DFT results

At the r2SCAN level, CuPt₂O₆ (space group Pnnm, orthorhombic) shows a shear modulus of 94 GPa and an E-modulus of 245 GPa.